We ran LAK on r2SCAN geometries on an H atom (neighbours Ga at 1.65 Å (which has 3 O), In at 2.07 Å (5 O); nearest O at 2.77 and 2.79 Å) at an O vacancy holding one H (charge +1; as H on metal; the missing O was bonded to 3 In and 1 Ga; nearest metals Ga at 1.9 Å, In at 2.2 Å, In at 2.4 Å, In at 2.6 Å and Zn at 3.3 Å) in low-density amorphous InGaZnO4 (5.53 g/cm³) (remark: such values missed their lab check, which had only other elements; a learned potential made the glass; includes a lasting rearrangement of the glass) and found that its quadrupole coupling C_Q of ²H is 0.065 MHz and its field-gradient asymmetry η is 0.29.